Computed values

Calculations on Hf on In's site next to a vacancy of Zn in InGaZnO4 (space group P2/m) (Ga and Zn ordered in rows, charge 0, spin 1/2, on the In site with 6 O at a mean 2.19 Å, about C1 symmetry) with HSE06 hybrid DFT (remark: this charge is never the stable one) yield a total spin population on the Ga atoms of -0.01 electrons, a total spin population on the Hf atoms of 0.00 electrons, a total spin population on the In atoms of 0.00 electrons, a total spin population on the O atoms of 1.01 electrons and a total spin population on the Zn atoms of 0.01 electrons. Calculations on an N atom (in a molecule with no bond to the surface; bonded to N and C) of intact adsorbed benzotriazole on amorphous SiO2 with 4.1 Si-CH3 per nm² (coverage 0.69 per nm²) with r2SCAN ΔSCF on r2SCAN+rVV10 geometries (remark: its lab check passed, but had no case like this; one small patch, and a learned potential made the glass) yield a binding energy Eb of the nitrogen 1s level with respect to the vacuum level of the surface without adsorbates (calibrated to one measured line) of 403.92 eV. Calculations on the Σ27 (552)[1-10] symmetric tilt grain boundary in bcc Fe with r2SCAN meta-GGA (remark: not checked against measurements) yield an energy per unit area to cleave the defect-free crystal along the boundary planes of 5.29 J/m^2. With harmonic transition-state theory on optB88-vdW//rev-vdW-DF2, we obtain for scission of surface-bound Al(CH2CHCH2)(C2H5)2 into surface-bound Al(C2H5)2 and CH2CHCH2 on the Al/Ir termination of IrAl(110) (remark: the same calculation in rev-vdW-DF2 missed its lab check on barriers) a log10(k1/s⁻¹), forward step, T = 200 °C of 8.8, a log10(k1/s⁻¹), forward step, T = 300 °C of 9.6, a log10(k1/s⁻¹), forward step, T = 400 °C of 10.1, a log₁₀(k_−1/s⁻¹), reverse step, per site with θ = 1 for each reacting adsorbate, T = 300 °C of 5.5 and a log10 of the reactive sticking coefficient at 300 °C of 0.0. Calculations on the reaction Mg-O + HF → Mg-F + H-O of one molecule with one Mg-O bond in non-crystalline MgSiO3 (for one 2.03 Å bond chosen as representative, with 5 O around the Mg under attack and 1 Si plus 2 Mg around the leaving O, at 121° and 124° to the bond) with PBE0-D3(BJ) on r2SCAN+rVV10 geometries (remark: a learned potential made the glass; the molecule falls apart with no barrier; the attacked bond doesn't fully break) yield a calculated Γ-point band gap of the product supercell of 6.33 eV. Calculations on the reaction [C3H7Cl2Si]* + HfCp(NMe2)3 → NMe2* + [C3H7Cl2Si]Hf(C5H5)(NMe2)2* (HfCp(NMe2)3 = (cyclopentadienyl)tris(dimethylamido)hafnium) at a full inhibitor layer of trichloro(propyl)silane (bound by Si(nPr)Cl3 → SiC3H7Cl2* + Cl*; 2.0 per nm²) on bare Cu(111) (1.48 nm² cell) with rev-vdW-DF2//r2SCAN+rVV10 (remark: not checked against measurements; an unconfirmed saddle) yield a transition-state energy referenced to the reactants at infinite separation of 0.92 eV and an activation barrier relative to the adsorbed state of 1.66 eV. Calculations on the model's only Ta atom bonded to six N and two Ta in the electrode in a stack of amorphous HfO2 between TaN(001) electrodes with PBEsol on r2SCAN geometries (remark: atoms' shifts narrowly missed their lab check; one small model of the interface) yield a Ta 4f XPS chemical shift in the initial-state picture, measured from the mean line position inside the electrode of -0.30 eV. Calculations on the initial uptake of MoO2Cl2 after the inhibitor (dimethylamino)trimethylsilane (100 Pa; a layer with a one-molecule gap in each cell wherever it stays) on bare Mo(110) versus 4H-SiC(0001), with one OH on each top Si atom (precursor at 10 Pa) with transition-state theory on rev-vdW-DF2//r2SCAN+rVV10 (no better than guessing on published processes) (remark: this method missed its lab check on sticking probabilities; first steps on ideal surfaces, not a film's selectivity; this approach missed its lab check on selectivity; uptake on Mo(110) may be too high; uptake on hydroxylated SiC is rough) yield a log₁₀ of the uptake selectivity ratio, Mo(110) over hydroxylated SiC, at 250 °C of 9.8, a log₁₀ of the uptake selectivity ratio, Mo(110) over hydroxylated SiC, at 400 °C of 9.0 and a log₁₀ of the uptake selectivity ratio, Mo(110) over hydroxylated SiC, at 550 °C of 8.4. Calculations on the reaction O-H* + MoCl5 → O-MoCl4* + HCl at a full inhibitor layer of ethanol (bound by EtOH + OH* → C2H5O* + H2O; 3.4 per nm²), less one molecule per cell, on a-MoO3 surface (4.1 OH nm⁻²) representing the native oxide of molybdenum (1.46 nm² surface unit cell, gas-phase pressure of 10 Pa) with transition-state theory on rev-vdW-DF2//r2SCAN+rVV10 (remark: not checked against measurements; a structure isn't fully relaxed; from a constrained structure, not a true saddle; its electronic state is in doubt; one patch of a glass that a learned potential made; the top may be a constrained point on the way into the layer; with estimated vibrations) yield an Arrhenius Ea of the reaction from the adsorbed state at 400 °C of 0.58 eV, a base-10 logarithm of the unimolecular rate constant from the adsorbed state in s⁻¹ at 400 °C of 9.6 and a log10 of the probability of reaction per gas-surface collision at 400 °C of -0.2. With RPBE//rev-vdW-DF2, we obtain for the elementary step H2O* → OH* + H* on the Si-terminated (111) surface of CoSi2 at a preadsorbed Si coverage of 16.1 nm⁻² (cell cross-section 1.12 nm^2) (remark: not checked against measurements) a ΔEr (each adsorbed species calculated separately) of -1.11 eV. Calculations on an O atom (bonded to 1 In and 2 Ga; 3.95 Å from the defect) at interstitial H (charge -1; as a hydroxyl; nearest metals Zn at 2.5 Å, Ga at 2.6 Å, Zn at 2.6 Å, Zn at 2.6 Å and In at 2.7 Å) in amorphous mixed oxide of indium, gallium and zinc in the atomic proportions 3:1:2 with r2SCAN meta-GGA (remark: not checked against measurements; a learned potential made the glass; it may ionize in a larger cell; metals trap two of the electrons, and in HSE06 such forms are almost never as stable as charge +1; includes a lasting rearrangement of the glass; without the cell's charged background, about 0.2 eV higher per unit of positive charge; with the core hole its sign may differ) yield an initial-state O 1s core-level binding energy shift relative to the O average in the defect-free film of 0.18 eV and a change in the atom's initial-state O 1s binding energy on introducing the defect of -0.19 eV. Calculations on the reaction Rh(hfac)(CO)2* + H* → Rh(CO)2* + Hhfac* on Rh(111) (Hhfac: hexafluoroacetylacetone (enol), hfac: hexafluoroacetylacetonate) with rev-vdW-DF2 (remark: this method missed its lab check; the saddle is only one stage's, and another may be higher; DFT didn't follow the whole path) yield an activation energy relative to the separately adsorbed reactants of 1.27 eV.